Simulation summary

Within transition-state theory on optB88-vdW//r2SCAN+rVV10, the reaction [C6H6N]* + Ru(tmm)(CO)3 → [C6H6N]Ru(tmm)(CO)2* + CO (Ru(tmm)(CO)3 = tricarbonyl(trimethylenemethane)ruthenium) at a full inhibitor layer of aniline (bound by aniline → C6H6N* + ½ H2; 3.4 per nm²), less one molecule per cell, on bare W-terminated (0001) WC (0.88 nm² cell, gas at 10 Pa) (remark: not checked against measurements; from a constrained structure, not a true saddle; the layer has a lower form; with estimated vibrations) is found to have a log10 of the site-normalized net reaction rate in s⁻¹ at 150 °C, with competing channels neglected of -16.2, a log10 of the site-normalized net reaction rate in s⁻¹ at 250 °C, with competing channels neglected of -10.6 and a log10 of the site-normalized net reaction rate in s⁻¹ at 350 °C, with competing channels neglected of -7.7.
Within optB88-vdW//r2SCAN+rVV10, H2 adsorbed on disordered RuO2 layer on Ru(0001), with 3.8 OH per nm² (a model of ruthenium's native oxide), carrying the product of O-H* + Ru(tmm)(CO)3 → O-Ru(CO)3(tmm·H)* (1.57 nm² cell) (remark: not checked against measurements; its electronic state is in doubt; one patch of a glass that a learned potential made; the reference surface relaxed to a lower form) is found to have a molecular adsorption energy, E(surface + molecule) − E(surface) − E(molecule) of -0.12 eV.